Calculated properties

compound, symmetry, system, functional, remark, result
Ta-Au compound Ta3Au2, I4/mmm, "(001) surface plane, film thickness 15.2 Å", WC, -, DOS near E_F (about ±0.2 eV) 0.744 states/eV per atom
Ba-Zn-In compound BaZnIn, C2/m, -, optB88-vdW, -, DOS near E_F (about ±0.4 eV) 0.689 states/eV per atom
Y5Ge3, P63/mcm, "Zr substituting for Y (8-fold site), 1 in 20", r2SCAN+SOC, doubtful: it includes the strain energy of another functional's geometry, substitutional energy 0.5 eV
K2Ca2SbBi, P4mm, "neutral antisite Sb on the Bi sublattice, 24-atom supercell", hybrid DFT (HSE06), -, computed widest DOS gap near the Fermi level E_F 1.822 eV; computed HOMO-LUMO gap 1.822 eV
Ba3SiO5, I4/mcm, "Nb-on-Si substitution, 1 of 4 replaced", HISS, -, computed widest DOS gap near the Fermi level E_F 3.508 eV; computed HOMO-LUMO gap 0.929 eV; total magnetic moment per cell 1 Bohr magnetons; highest spin moment of any atom 0.261 Bohr magnetons
CsRb3Mg4P4 (cesium rubidium magnesium phosphide), I4mm, -, DFT-PBEsol, -, m_e* 0.18 m_0
TlAgSnFCl5, Imm2, -, hybrid DFT (HSE06), -, computed band-gap energy 3.0 eV
RbGaBr6, P1, "Cl substituting for Br (site 1 of 6), 2.78% Cl", WC, -, computed widest DOS gap near the Fermi level E_F 2.091 eV; computed HOMO-LUMO gap 2.091 eV
Sc3SiSe2(100) slab, Immm, film thickness 7.6 Å, DFT-PBEsol, -, DOS near E_F (about ±0.2 eV) 0.488 states/eV per atom
Ni(111) slab, -, film thickness 6.0 Å, DFT (r2SCAN), -, highest spin moment of any atom 0.884 Bohr magnetons
MgY2F8 (magnesium yttrium fluoride), C2/m, "(110) surface plane, film thickness 11.0 Å", rVV10, -, computed band-gap energy 6.1 eV
Sr5InGe2 (strontium indium germanide), Fmmm, "neutral vacancy on the In sublattice, pure-element reservoirs, 32-atom supercell", r2SCAN+D3(BJ)-ATM, -, ΔE_f 1.4 eV
Ti2V4W3, P-3m1, "(10-11) surface, 10.2 Å film", DFT (r2SCAN), doubtful, total magnetic moment per atom 0.5 Bohr magnetons per atom
Ga8P7As, R3, "neutral P vacancy (site 1 of 3), 32-atom cell", DFT (LDA), -, computed HOMO-LUMO gap 0.000 eV
Hf-Cr-Fe-Al compound HfCrFeAl, F-43m, "(110) surface plane, film thickness 6.5 Å", DFT (r2SCAN), doubtful: the cell isn't fully relaxed, total magnetic moment per atom 1.2 Bohr magnetons per atom
NaAcPo2, R-3m, -, MGGAC, -, computed minimum direct band gap 2.775 eV